DFT-r2SCAN gives a (110)-oriented surface of RhPd3Si8 in Pm-3m a specific surface energy of 1.0 J m-2.
r2SCAN+rVV10 predicts that a (12-1)-oriented surface of Cu2ZnSnTe2Se2 in C2 has a specific surface energy of 0.5 J m-2.
DFT-r2SCAN gives a (010)-oriented surface of CsCdAuS2 in Cmme a specific surface energy of 0.2 J m-2.
DFT-r2SCAN gives the (112) surface of La16RhSi11 in P-4 a specific surface energy of 1.0 J m-2.
DFT-r2SCAN predicts that the (201) surface of BaSn(AsO4)2 in C2/m has a specific surface energy of 0.7 J m-2.
r2SCAN+rVV10 gives a (101)-oriented surface of stannite Cu2HgGeS4 in I-42m a specific surface energy of 0.6 J m-2.
DFT-r2SCAN gives a (0001)-oriented surface of LiGdS2 in R-3m (remark: may be polar) a specific surface energy of 1.2 J m-2.
r2SCAN+rVV10 gives a (01-15)-oriented surface of ZnMnTe2 in R3m (remark: may be polar) a specific surface energy of 0.6 J m-2.
DFT-r2SCAN predicts that a (10-11)-oriented surface of Co3Pd in P6_3/mmc has a specific surface energy of 2.3 J m-2.
DFT-r2SCAN gives the (011) surface of gamma-Zn3(PO4)2 in P21/c a specific surface energy of 0.6 J m-2.
DFT-r2SCAN predicts that a (201)-oriented surface of TiTa2B2 in P4/mbm has a specific surface energy of 3.0 J m-2.
DFT-PBEsol gives a (11-20)-oriented surface of Ti6Si2B in P-62m a specific surface energy of 2.5 J m-2.
DFT-r2SCAN gives a (100)-oriented surface of SrCu9Si2 in I4_1/amd a specific surface energy of 1.4 J m-2.
DFT-PBEsol gives a (21-31)-oriented surface of LaNi3Cu2 in P6/mmm (ISPIN = 1) a specific surface energy of 1.8 J m-2.
DFT-r2SCAN predicts that the (10-12) surface of hcp Y in P63/mmc has a specific surface energy of 1.1 J m-2.
r2SCAN+rVV10 predicts that a (010)-oriented surface of α-bismuth oxide in P2_1/c has a specific surface energy of 0.5 J m-2.